DFT results

| crystal | symmetry | case | functional | remark | result |
|---|---|---|---|---|---|
| PbGe9 | I-4m2 | - | r2SCAN+rVV10 | - | formation energy 0.09 eV/atom |
| LaMnNbO₆ | P312 | - | PET-OMat-S (machine-learned potential) | - | shear modulus (Hill average) 51.48 GPa; Young's modulus (Hill average) 137.1 GPa; elastic constant C11 242.7 GPa; elastic constant C12 117.2 GPa; elastic constant C13 92.89 GPa; elastic constant C33 163.5 GPa |
| AgMg₂InO₄ | I4̄2m | - | HSE06 | doubtful | hole mass (harmonic mean over directions) 1.993 m_e |
| HfRuTe | F-43m | - | WC | - | bulk modulus 152 GPa |
| Be₂Mg₂STe₃ | Pmm2 | - | r²SCAN | doubtful | hole mass (harmonic mean over directions) 0.444 m_e |
| SiBr₄ (silicon tetrabromide) | I4̄2m | at 1 GPa | evGW@r2SCAN | - | calculated smallest direct gap 7.849 eV |
| BeCd₃Se₄ | I4̄2m | - | LDA | - | electron effective mass 0.08 m_e |
| TaNi₄Ga | F4̄3m | - | PBEsol | - | lowest optical phonon at the zone centre (negative if imaginary) -90.24 cm⁻¹ |